{"formula": "Zr2Ni2Au", "sg": "P4/mbm", "case": "(101) surface, 10.4 Å film", "xc": "DFT-r2SCAN", "density of electronic states g(E) within roughly 0.2 eV on either side of the Fermi level [states/eV per atom]": 0.733}
{"formula": "ScAgCuIn intermetallic", "sg": "F4̄3m", "case": "(110) facet, 6.9-Å-thick slab", "xc": "DFT-r2SCAN", "density of electronic states g(E) within roughly 0.2 eV on either side of the Fermi level [states/eV per atom]": 0.637}